The reaction SiH3CH3(g) → SiH2CH3* + H* (dissociative adsorption) at neighbouring atoms of two dimers in one row (bare Si and bare Si) on clean Si(001)-2×1 (2.36 nm² cell) was studied in r2SCAN+rVV10 (remark: this method missed its lab check on barriers; a state with two lone dangling bonds may have a lower, spin-polarized form), where its ΔE‡ (from the adsorbed state) equals 0.51 eV, its ETS relative to separated reactants equals -0.10 eV, its barrier for the reverse reaction equals 2.09 eV and its overall kinetic barrier (largest cumulative energy climb between any state and a later one) equals 0.51 eV.
Within RPBE//r2SCAN+rVV10, the reaction O-MoOCl3* + H2O → O-MoOCl2(OH)* + HCl (co-reactant's ligand exchange; following O-H* + MoOCl4 → O-MoOCl3* + HCl; the grafted Mo is bonded to one O of the surface) on hydroxylated (101) surface of α-cristobalite SiO2, 4.9 OH nm⁻², all single silanols (in-plane supercell area 1.63 nm²) (remark: r2SCAN+rVV10 missed its lab check on barriers) is found to have a ΔE‡ (from the adsorbed state) of 0.63 eV, an ETS relative to separated reactants of 0.14 eV, a backward barrier from the adsorbed products of 0.11 eV and an effective energy barrier including the desorption step (largest climb from any state to any later state) of 0.63 eV.